Calculated properties

tetragonal GeO2 (100) with a MAX-phase Ti2AlN (0001) overlayer, fit 3 / r2SCAN+rVV10 (remark: this method failed a lab check: work of separation) / ideal work of separation (W_sep): 4.86 J/m²
Pt3Sn on amorphous HfO2 / r2SCAN with HSE06 band edges (remark: a learned potential made the glass; doubtful) / barrier height ΦBp: 3.12 eV